Computed values

thermal rhodium ALD on Rh(111) with CpRh(ethylene)2 pulsed first and N₂O second, doses: 10 Pa for 2 s then 100 Pa for 10 s, with 5 s purges by a mean-field microkinetic model on r²SCAN+rVV10//rev-vdW-DF2 (worse than guessing on published processes) (remark: this model missed its lab check; the model has no sink for the precursor's carbon, so any that stays limits growth; the slab's lower magnetic state isn't used; no growth of Rh, with solid C favoured; that may be false, as this functional puts deposition too far uphill) -> net growth per cycle (GPC) of Rh at 100 °C 0.00 atoms/nm²